Simulation summary

orthorhombic silver indium disulfide (wavelength: 193, thickness: 2000, diameter: 50, bias: 3, gap: HSE06, bands: hse06) was studied in a photodiode's simulation (drift-diffusion, with HSE06's gap and carriers and r2SCAN's spectrum), where its PD bandwidth equals 9.97 GHz, its photodiode quantum efficiency (QE) at 193 nm equals 100 %, its bandwidth-efficiency product equals 9.97 GHz and its saturation current density J_sat equals 368.8 A/cm².

Within a photodiode's simulation (drift-diffusion from r2SCAN and HSE06, with an input set by hand), Ga2Sr3N4 (Pnna) (wavelength: 355, thickness: 2000, diameter: 50, bias: 3, gap: HSE06, bands: semilocal, shift: 0.34) (remark: with an input set by hand) is found to have a PD bandwidth of 3.27 GHz, a photodiode quantum efficiency (QE) at 355 nm of 100 %, a bandwidth-efficiency product of 3.26 GHz and a saturation current density J_sat of 357.1 A/cm².

Within a photodiode's simulation (drift-diffusion, with HSE06's gap and AMSET on r2SCAN's bands), Bi2AlSe2BrCl4 (P-1) is found to have a PD bandwidth of 2.5084 GHz, a bandwidth-efficiency product of 2.51 GHz, a saturation current density J_sat of 254.8 A/cm² and a photodiode quantum efficiency (QE) at 193 nm of 100 %.

Within a photodiode's simulation (drift-diffusion, with HSE06's gap and AMSET on r2SCAN's bands), Hg2CsBr4 (P-1) (wavelength: 355, thickness: 2000, diameter: 80, bias: 5, gap: HSE06, bands: semilocal) is found to have a PD bandwidth of 0.12 GHz, a photodiode quantum efficiency (QE) at 355 nm of 100 %, a bandwidth-efficiency product of 0.12 GHz and a saturation current density J_sat of 15.1 A/cm².

InYSe3 (Pnma) (wavelength: 850, thickness: 600, diameter: 5, bias: 1.2, gap: HSE06, bands: hse06) was studied in a photodiode's simulation (drift-diffusion, with HSE06's gap and carriers and r2SCAN+rVV10's spectrum), where its PD bandwidth equals 3.29 GHz, its photodiode quantum efficiency (QE) at 850 nm equals 22 %, its bandwidth-efficiency product equals 0.73 GHz and its saturation current density J_sat equals 1876.7 A/cm².

diiridium trisulfide (Pbcn) was studied in a photodiode's simulation (drift-diffusion, with HSE06's gap and carriers and r2SCAN+rVV10's spectrum) (remark: for evenly absorbed light, since the calculation absorbs none), where its PD bandwidth equals 38.57 GHz and its saturation current density J_sat equals 26706.3 A/cm².

CaSb2Te4 (R-3m) (wavelength: 850, thickness: 1500, diameter: 30, bias: 3, gap: HSE06, bands: hse06, electron mobility: 120, hole mobility: 36) was studied in a photodiode's simulation (drift-diffusion from r2SCAN+rVV10 and HSE06, with an input set by hand) (remark: with an input set by hand), where its PD bandwidth equals 5.85 GHz, its photodiode quantum efficiency (QE) at 850 nm equals 100 %, its bandwidth-efficiency product equals 5.85 GHz and its saturation current density J_sat equals 1171.0 A/cm².

Within a photodiode's simulation (drift-diffusion, with HSE06's gap and AMSET on r2SCAN's bands), AgZn2BO4 (I-42m) (wavelength: 280, thickness: 2000, diameter: 50, bias: 3, gap: HSE06, bands: semilocal) is found to have a PD bandwidth of 6.24 GHz, a photodiode quantum efficiency (QE) at 280 nm of 100 %, a bandwidth-efficiency product of 6.24 GHz and a saturation current density J_sat of 294.2 A/cm².